First-principles data

r²SCAN+U gives Ni2WO6 in P-1, no. 2 a formation energy of -1.46 eV per atom.